formula, space group, functional, energy of the cheapest swap of two unlike atoms [eV]
MgSi, "P21/m, No. 11", r2SCAN meta-GGA, 2.12
VCoSi, "Pnma, No. 62", r2SCAN meta-GGA, 2.14
Fe6SiB2, Immm, r2SCAN meta-GGA, 0.27
Mn2Fe3Al4, "P-3m1, No. 164", r2SCAN meta-GGA, 0.11